First-principles data

## C interstitial at the asymmetric 22° (10 -9 -1 7)/(5 -11 6 7) grain boundary in hcp Ru, rank 9 among 101 sites, lowest MLIP energy first, solute density 0.84 nm⁻²
PBEsol results
remark: not checked against measurements; it moved off that site as it relaxed
solute energy relative to that at its most favourable site in bulk Ru (negative values indicate a segregation tendency): -1.65 eV